Calculated properties

At the LDA level, an antiparallel-stacked ZrSe2 bilayer (interlayer sliding, AbC AcB → AbC BaC) (in-plane lattice strained +2% along both axes, site letters run upward, cations lowercase and anions uppercase) (remark: not checked against measurements; the LDA lacks long-range dispersion) shows an interlayer binding energy of 11.68 meV/Å².
According to r²SCAN+rVV10, 5-layer WSe2 with AbA CaC AcA CaC AbA stacking (site order: bottom to top, uppercase = anion) (remark: not checked against measurements) has an interlayer binding energy (per interface) of 22.20 meV/Å², an electrostatic potential step (vacuum above minus below) of 0.0 mV and an out-of-plane 2D polarization (positive upward) of 0.000 pC/m.
At the LDA level, an antiparallel bilayer of GaSe-type AlTe on InSe sliding from AbbA BaaB to AbbA CbbC stacking (stacking listed bottom to top, anions in uppercase, layers strained to a common in-plane lattice constant) (remark: not checked against measurements; the LDA lacks long-range dispersion) shows an interlayer binding energy (in AbbA CbbC stacking) of 10.05 meV/Å².
According to rev-vdW-DF2, an antiparallel-stacked PtSe2 bilayer (interlayer sliding, AbC AcB → AbC BaC) (in-plane lattice strained -2% along both axes, site letters run upward, cations lowercase and anions uppercase) (remark: not checked against measurements; sensitive to the choice of valence shells) has an interlayer binding energy of 21.31 meV/Å², a sliding barrier of 26.65 meV per unit cell, a sliding barrier per area of 2.324 meV/Å² and a peak interlayer shear stress of 566 MPa.